Simulation summary

Crystal	System	Method	Remark	Result
amorphous In-Ga oxide (In:Ga = 2:1)	O atom (bonded to 3 In and 1 Ga at 1.92 to 2.46 Å), defect-free, quenched sample 4	HSE06 on r2SCAN geometries	such values missed their lab check; a learned potential made the glass	oxygen-17 quadrupolar coupling C_Q -2.10 MHz
(100)-oriented LiF surface	ligand transfer F* + PCl3 → Cl* + PFCl2, which hands Cl to a top Li atom (originally bonded to 5 F), 1.18 nm² cell	RPBE//r2SCAN+rVV10	not checked against measurements	binding energy of the reactant on the surface before reaction (negative if bound) 0.24 eV; reaction energy ΔE = E(separated products) − E(separated reactants), lowest-energy surface structure found 0.22 eV